* clean Ge(001)-(2×1) surface, εxx = εyy = −3.0%, neutral Sn atom on Ge's site, 1.20 nm² simulation cell: HSE06-D3(BJ)//r2SCAN+rVV10 (remark: r2SCAN+rVV10 missed its lab check) segregation energy to the first (top) atomic layer from the 9th (negative = energetically favored) -0.56 eV, E_seg(9→2), negative = favourable -0.20 eV, segregation energy from the ninth to the third atomic layer (between the dimer rows), negative if favourable -0.20 eV, E(layer 4, between dimer rows) − E(layer 9) -0.14 eV, E_seg, 9th → 6th layer (negative if favorable) 0.01 eV